Calculated properties

PET-MAD-S 1.6 (machine-learned potential) gives PbHgSTe (Cm, monoclinic) (remark: without LO-TO splitting) a highest phonon wavenumber at q = 0 (without LO–TO splitting) of 305 cm^-1.
GGA-PBEsol gives GaAlP2 (gallium aluminum phosphide) (R3m, rhombohedral) (remark: without LO-TO splitting) a highest phonon wavenumber at q = 0 (without LO–TO splitting) of 457 cm^-1.
PET-OMat-S (machine-learned potential) predicts that LiVCoAl intermetallic (F-43m, cubic) (-2.4% biaxial strain in the (001) plane) (remark: without LO-TO splitting) has a highest phonon wavenumber at q = 0 (without LO–TO splitting) of 529 cm^-1.
r²SCAN gives K2YBiS4 (P2/m) (+2.25% uniaxial strain along [100]) (remark: without LO-TO splitting) a highest phonon wavenumber at q = 0 (without LO–TO splitting) of 265 cm^-1.
GGA-PBEsol predicts that In5PAs3Sb (Imm2, orthorhombic) (remark: without LO-TO splitting) has a highest phonon wavenumber at q = 0 (without LO–TO splitting) of 291 cm^-1.
PET-OMAD-S (machine-learned potential) predicts that SrAuCuSi2 (strontium gold copper silicide) (I-4m2, tetragonal) (+0.8% uniaxial strain along [001]) (remark: without LO-TO splitting) has a highest phonon wavenumber at q = 0 (without LO–TO splitting) of 361 cm^-1.
GGA-PBEsol gives SnHfO3 (tin hafnium oxide) (R3m, rhombohedral) (remark: without LO-TO splitting) a highest phonon wavenumber at q = 0 (without LO–TO splitting) of 598 cm^-1.
r2SCAN+D4 gives AgAlSiS4 (I-4) (+1% biaxial strain in the (001) plane) (remark: without LO-TO splitting) a highest phonon wavenumber at q = 0 (without LO–TO splitting) of 529 cm^-1.
PET-OMat-S (machine-learned potential) predicts that LiYTe2 (lithium yttrium telluride) (P4/mmm, tetragonal) (remark: without LO-TO splitting) has a highest phonon wavenumber at q = 0 (without LO–TO splitting) of 212 cm^-1.
N12 predicts that V2In (I4/mmm) (-2% biaxial strain in the (001) plane) (remark: without LO-TO splitting) has a highest phonon wavenumber at q = 0 (without LO–TO splitting) of 301 cm^-1.
SevenNet-l3i5 (machine-learned potential) predicts that Mg3ZnSn2O8 (magnesium zinc tin oxide) (R-3m, rhombohedral) (remark: without LO-TO splitting) has a highest phonon wavenumber at q = 0 (without LO–TO splitting) of 666 cm^-1.
MACE-MPA-0 (machine-learned potential) predicts that Mg2NbPd3 intermetallic (P4/mmm, tetragonal) (+2% biaxial strain in the (100) plane, other dimensions held) (remark: without LO-TO splitting) has a highest phonon wavenumber at q = 0 (without LO–TO splitting) of 243 cm^-1.